First-principles data

zincblende ZnS, manganese interstitial defect
functional: r²SCAN with HSE06 band edges
remark: a lower state may be missing
upper limit of the stable charge-state range: 2 e
lower end of the stable charge-state range: 0.00 e

an O vacancy near the interface of amorphous HfO2 on amorphous SiO2 (model 2), 1.8 Å into the amorphous HfO2 from interface 1, total charge 0, reaction: among the atoms of the O vacancy + H2, a step that breaks Hf-O, Hf-O, Hf-H, Hf-H, Hf-O and Hf-O and forms Hf-H, Hf-H, Hf-O and Hf-H
functional: HISS
remark: one path at one site in one model; a more direct path may be much lower; not checked against measurements
ETS relative to neutral site + H2(g): -0.48 eV

sublimation Ga2(C5H9O2)2(C4H9)4(s) → Ga2(C5H9O2)2(C4H9)4(g) (C5H9O2 has SMILES [O-]CC1CCCO1, C4H9 has SMILES [CH2-]C(C)C), molecular solid of P-1 symmetry, primitive cell containing 1 formula unit, packing assumed from the corresponding aluminum compound
functional: PBE0-D4//rev-vdW-DF2
remark: the same calculation in rev-vdW-DF2 missed its lab check on differences between like compounds
ΔE_sub (static, no vibrations): 143.2 kJ mol⁻¹
solid-to-gas enthalpy change at 298 K: 140.6 kJ mol⁻¹
D4 term of the sublimation energy excluding zero-point and thermal effects: 163.3 kJ mol⁻¹

β-Ga2O3, pair made of a gallium vacancy and substitutional hafnium on the gallium site, most stable configuration of each charge state
functional: HSE06 hybrid DFT
remark: the supercell may bias an open shell's anisotropy; not checked against measurements
lowest eigenvalue of the elastic dipole tensor in charge state 0 (positive for lattice expansion): 0.3 eV
median of the three elastic dipole tensor eigenvalues for the defect with charge 0 (positive when the crystal tends to expand): 3.1 eV
elastic dipole tensor, max. principal value (q = 0, > 0 for expansion): 11.2 eV

an antiparallel bilayer of MgCl2 on GaS in AbbA AcB stacking, sites lettered from the bottom, anions in capitals, strained to a common lattice
functional: r²SCAN+rVV10
remark: not checked against measurements
energy with respect to the AbbA BaC stacking configuration: 51.64 meV per unit cell
distance from the top atomic plane of the lower layer to the bottom atomic plane of the upper layer: 3.757 Å
change in electrostatic potential from the bottom vacuum to the top vacuum: 32.1 mV

Zn4SeS3 [P-43m], substitutional platinum on the zinc site, ordered compound, μi set to the pure elements
functional: rev-vdW-DF2 with HSE06 band edges
remark: not checked against measurements
formation energy with the Fermi level at midgap: 3.10 eV
thermodynamically stable charge state at EF = E_VBM + Eg/2: 0.00 e

monoclinic HfO2 [P2_1/c], pair made of a lithium interstitial defect and substitutional tin on the hafnium site, charge 0, spin 1/2, about C1 symmetry, nucleus: O with 1 Li at 2.07 Å, 3 Hf at 2.17 to 2.20 Å and 1 Sn at 2.45 Å, 2.45 Å from the atom with the most spin
functional: HSE06 hybrid DFT
remark: this charge is never the stable one
¹⁷O isotropic hyperfine coupling constant: -92.8 MHz
¹⁷O anisotropic hfi parameter (A∥ − a)/2: -11.3 MHz
e²qQ/h for ¹⁷O: 0.66 MHz
η: 0.54
spin-up minus spin-down electron count in the atom's Voronoi cell: 0.088 electrons
atomic s spin population ρs (PAW sphere): 0.010 electrons

gaseous Si(tBu)F2, name: (tert-butyl)difluorosilicon
functional: binary-encounter-Bethe (BEB) theory on G0W0 levels//ωB97X-D3(BJ)
remark: not checked against measurements
kiz (Maxwellian, Te = 2 eV): 2.7e-16 m³/s
kiz (Maxwellian, Te = 3 eV): 2.4e-15 m³/s
kiz (Maxwellian, Te = 5 eV): 1.7e-14 m³/s
kiz (Maxwellian, Te = 10 eV): 9.9e-14 m³/s

pristine (110) surface of rutile TiO2, ordered monolayer of the thiol C2H6S (R-SH → RS* + H*, R = ethyl, H* on a surface anion)
functional: r²SCAN+rVV10 on rev-vdW-DF2 geometries
remark: this kind of calculation missed its lab check; sensitive to the slab's thickness; at one density or more, not every molecule is bonded to the surface; at one density or more, protons moved, so the layer isn't quite the equation's product
coverage Γ of lowest E per molecule (tested at 2.61, 3.49 and 5.23): 3.49 molecules/nm²

monoclinic ZrO2, substitutional technetium on the zirconium site, charge 0, spin 3/2, about C1 symmetry, nucleus: Zr with 7 O at 2.06 to 2.29 Å, 3.36 Å from the atom with the most spin
functional: r²SCAN on HSE06 geometries
spin-up minus spin-down electron count in the atom's Voronoi cell: 0.009 electrons

O vacancy with added 2 F near the interface of SiO2 on Si0.5Ge0.5(001) strained to Si, 0.3 Å deep in Si0.5Ge0.5, measured from interface 1
functional: HSE06 hybrid DFT
remark: one site in one model
total spin moment in charge state +2: 0.00 μB

GaN(10-10) with one OH on each top Ga and one H on each top N, recoil ejection of NH from the surface, NH recoiling as a unit along the outward normal, bound to the surface by 3 N–Ga bonds, its N initially 2.22 Å below the uppermost atom, 0.99 nm² supercell at 0 K
functional: HSE06 on r²SCAN geometries
remark: not checked against measurements
neutral NH removal energy at frozen geometry: 6.54 eV

wurtzite AlN [P6_3mc], pair made of a nitrogen vacancy and substitutional hafnium on the aluminum site, most stable configuration of each charge state
functional: DD-r²SCAN
remark: not checked against measurements
defect relaxation volume in charge state +1 at EF = E_VBM: 5.4 Å³
V_rel (q = +1, EF = CBM): 12.5 Å³
rate of change of the formation energy with equibiaxial tensile strain in (001), charge +1, Fermi level at the top of the valence band: -92 meV/%
strain derivative of the defect formation energy for uniaxial stress along [100] (tensile strain positive), charge state +1, EF at the VBM, minimum over defect orientations: -77 meV/%
strain coefficient of the formation energy (tension positive) for uniaxial loading along [100] with free lateral relaxation, most positive over orientations, charge +1, Fermi level at EV: -10 meV/%

transition state for gas-phase ligand exchange between BH2Br and SiH4 to give BH3 and SiH3Br, singlet reaction channel
functional: ωB97X-D3(BJ)
interatomic distance R(Si-Br) of the incipient bond: 2.46 Å
Si–Br Mayer bond order (forming bond): 0.66

α-cristobalite SiO2(101) at a hydroxyl coverage of 4.9 nm⁻² (one OH per silanol Si), reaction O-H* + SiH3Cl → O-SiH3* + HCl (first ligand exchange), 1.63 nm² supercell
functional: HSE06-D3(BJ)//r²SCAN+rVV10 with a ωB97M-V cluster correction
remark: not checked against measurements
reactant adsorption energy (negative if bound): -0.42 eV
final-state energy with the by-product desorbed, referenced to the isolated reactants: -0.13 eV
ΔE (separated reactants → adsorbed products, before desorption): -0.40 eV
energy required to desorb the gaseous product: 0.27 eV

amorphous In-Ga-Zn oxide (In:Ga:Zn = 1:1:2), nearest metal to an H on metal at an O vacancy holding one H (charge +1)
functional: HSE06 on r²SCAN geometries
remark: such values missed their lab check; a learned potential made the glass; some sites include a lasting rearrangement of the glass
absolute ⁷¹Ga C_Q (highest of 9 sites where that metal is Ga): 18.7 MHz
1σ dispersion of the absolute quadrupole coupling constant C_Q of gallium-71 over 9 sites occupied by gallium: 4.0 MHz

HfZrO4 [Pc], pair made of substitutional yttrium on the hafnium site and substitutional carbon on the oxygen site, polar orthorhombic phase, Hf and Zr in alternate (001) planes, charge 0, spin 1/2, on the O site with 2 Hf and 2 Zr at a mean 2.19 Å, about C1 symmetry, nucleus: Zr with 7 O at 1.99 to 2.28 Å, 4.54 Å from the atom with the most spin
functional: HSE06 hybrid DFT
remark: this charge is never the stable one
spin-up minus spin-down electron count in the atom's Voronoi cell: 0.005 electrons
atomic s spin population ρs (PAW sphere): 0.001 electrons
d-projected spin magnetization within the atom's PAW sphere: 0.004 electrons

diamond-cubic Ge, pair made of a germanium vacancy and a carbon substitutional, at the measured lattice, charge -2, spin 1, about Cs symmetry, nucleus: Ge with 4 Ge at 2.44 to 2.48 Å, 3.55 Å from the atom with the most spin, mean of 2 alike
functional: PBEsol on HSE06 geometries
spin-up minus spin-down electron count in the atom's Voronoi cell: 0.036 electrons

a-Ta2O5 functionalized with OH at 4.7 groups/nm², O atom (in C6H19N3OTa; bonded to H and Ta; accepting an H bond from O, donating an H bond to O) of the adsorbed product of the step O-Ta(NMe2)4* + H2O → O-Ta(NMe2)3(OH)* + HNMe2 (earlier: Ta(NMe2)5 binds at O-H and loses NMe2 as HNMe2), surface coverage 0.79 nm⁻²
functional: HSE06 ΔSCF on r²SCAN+rVV10 geometries
remark: not checked against measurements; one small patch, and a learned potential made the glass; the surface is metastable, as it has a lower form; the product may have lower forms
ΔEB(O 1s) relative to O bound to 2 H in H2O(g): -3.91 eV

non-crystalline In–Ga–Zn oxide with [In]:[Ga]:[Zn] = 1:2:1, Zn atom (bonded to 4 O; 2.92 Å from the defect) at an O vacancy with one H 3.9 Å away (charge -1; as H on metal; the missing O was bonded to 2 Ga and 1 Zn; the metals nearest to the vacant site are Ga at 1.3 Å, Ga at 2.1 Å, In at 2.1 Å, Ga at 3.3 Å and Ga at 3.4 Å)
functional: r2SCAN meta-GGA
remark: not checked against measurements; a learned potential made the glass; metals trap two of the electrons, and in HSE06 such forms are almost never as stable as charge +1; without the cell's charged background, about 0.2 eV higher per unit of positive charge; with the core hole its sign may differ
initial-state contribution to the Zn 1s binding energy shift from the average over Zn atoms in the defect-free film: -0.33 eV
initial-state zinc 1s core-electron binding energy minus that of the same atom without the defect: 0.00 eV

diamond cubic Si [Fd-3m], Zn on Si's site next to interstitial F, net spin 1 μB at charge 0 and 0 μB at charge -1
functional: HSE06 + one-dimensional multiphonon theory
remark: from an extrapolated curve; other routes probably dominate; such values missed their lab check badly, and real capture can be far faster
direct multiphonon electron capture cross-section at 300 K, charge state 0: 5.9e-19 cm²
direct multiphonon electron capture cross-section at 150 K, charge state 0: 9.8e-21 cm²
direct multiphonon electron capture cross-section at 450 K, charge state 0: 5.9e-18 cm²
direct multiphonon rate coefficient for electron capture at T = 300 K into the defect with initial charge q = 0: 1.2e-11 cm³/s
apparent activation energy for thermally activated electron capture, from σn(T) near 300 K, capture at charge 0: 0.16 eV
direct multiphonon hole capture cross-section at 300 K, charge state -1: 2.5e-15 cm²

Si(110)/SiO2/HfO2 stack, Hf atom (bonded to 6 O at 1.97 to 2.34 Å and 1 H at 2.03 Å; bonded to the added H; 1.2 Å into the amorphous HfO2 from the SiO2/HfO2 interface nearest the channel's lower face) at interstitial H (charge -1; 0.6 Å into the amorphous SiO2 from the SiO2/HfO2 interface nearest the channel's lower face) in a stack
functional: PBEsol ΔSCF on HSE06 geometries
remark: atoms' shifts narrowly missed their lab check; one small model of the interface; without the defect, a final state kept from drawing electrons into an empty level; a final state kept from drawing electrons into an empty level; the frozen core made Hf's shifts 21% too large in test molecules
defect-induced shift in the Hf 4f binding energy of the same atom: -0.58 eV
Hf 4f binding-energy shift excluding final-state screening, vs. the same atom with no defect: -0.43 eV
contribution of final-state screening to the hafnium 4f XPS shift compared with the same atom without the defect: -0.15 eV

Ni [Fm-3m], type-B ledge (close-packed, with a triangular microfacet as its riser) on the (111)-oriented surface, non-reconstructed (775) vicinal slab, 1 ML step height, 13.4 Å terrace width
functional: RPBE on rescaled PBEsol geometries
remark: such dipoles came out smaller than the few measured ones
dipole moment per step-edge period μ_step (positive for a work function decrease): 0.153 D

Ir(acac)(CO)2* → Ir(acac)(CO)* + CO* step on iridium (211) bearing 5.5 H per nm², 1.82 nm² cell, acac: acetylacetonate
functional: harmonic transition-state theory on optB88-vdW//rev-vdW-DF2
remark: the same calculation in rev-vdW-DF2 missed its lab check on clean surfaces' barriers; an adsorbed state may be short-lived; may be too fast, as any rise to the separated fragments isn't counted
200 °C forward rate constant, log10(k/s⁻¹): 12.7
300 °C forward rate constant, log10(k/s⁻¹): 12.7
400 °C forward rate constant, log10(k/s⁻¹): 12.7

α-Al2O3, pair made of an oxygen vacancy and substitutional gallium on the aluminum site, spin state with total moment 1 μB for defect charge +1 and 0 μB for defect charge 0
functional: HISS
remark: one charge is never the lowest (negative U); such values missed their lab check
PL FWHM (0 K, electron capture, initial charge +1): 0.66 eV
luminescence band width at 0 K for capture of a hole by the defect with charge 0: 0.66 eV

*HfI4 + *H → *HfI3 + *HI on the mixed Hf/N-terminated HfN(100) surface
functional: optB88-vdW//rev-vdW-DF2
remark: the same calculation in rev-vdW-DF2 missed its lab check; freeing the products takes more than this barrier; a reactant or product has no intact minimum
activation energy Ea (reference: reactants adsorbed separately): 2.74 eV

InAs (F-43m) with Sc on 3.12% of the In sites (5.6×10²⁰ cm⁻³), periodic array of neutral dopants, at the undoped r2SCAN+rVV10 lattice, no spin-orbit coupling
functional: r2SCAN meta-GGA
remark: not checked against measurements
zone-folding-corrected conduction-band group velocity relative to the undoped band's, at the Fermi level that one electron per dopant would give: 0.89
Bloch character of the unfolded conduction band at the filling level for one electron per dopant atom: 86 %
Sc character of the CB (at EF for 1 e⁻ per dopant): 4.2 %
fraction of the conduction band on the replaced host atom prior to doping, at the filling level for one electron per dopant: 2.0 %

TaN [Fm-3m], freestanding 1.76 nm thick membrane with (100) surface orientation, made, 8-atomic-layer-thick film
functional: PBEsol on rescaled r²SCAN geometries
density of states at the Fermi level: 0.392 states/(eV atom)

H loss from SiH3CH3* to give SiH2CH3* and H* on the Si-terminated (111) facet of NiSi2 already carrying 15.6 Ni adatoms per nm², surface cell area 1.15 nm²
functional: RPBE//rev-vdW-DF2
remark: it binds differently on the clean surface; the top lies below the separated reactants or products
difference in gas-referenced transition-state energy between the covered and clean surfaces (covered − clean): -1.80 eV

Ga-Zn-O in the amorphous phase (Ga:Zn at. ratio 1:2), O atom (bonded to 1 Ga and 2 Zn; 2.80 Å from the defect) at interstitial H (charge -1; as H on metal; nearest metals Zn at 1.6 Å, Zn at 2.0 Å, Zn at 2.7 Å, Zn at 2.9 Å and Zn at 3.0 Å)
functional: HSE06 on r²SCAN geometries
remark: such values missed their lab check; a learned potential made the glass; usually not the lowest form at this charge; includes a lasting rearrangement of the glass
NQCC C_Q for ¹⁷O: 5.61 MHz

the gas-phase ligand exchange Ir(EtCp)(CO)2 + AlH3 → IrH(CO)2 + AlH2(EtCp)
functional: r²SCAN-D4//ωB97X-D3(BJ)
remark: not checked against measurements
enthalpy change from reactants to products at 298 K: 101.6 kJ mol⁻¹

InGaZnO4 [P2/m], pair made of a zinc vacancy and substitutional tin on the gallium site, cation-ordered structure, total magnetic moment 1 μB for q = 0 and 0 μB for q = -1
functional: DD-r²SCAN
remark: one charge is never the lowest (negative U); such barriers missed their lab check, and real ones can be far lower
classical electron capture barrier at charge 0 from the configuration coordinate diagram: 0.34 eV
electron capture barrier from Marcus theory (initial charge state 0): 0.43 eV
Marcus-theory energy barrier to hole capture, initial charge -1: 0.03 eV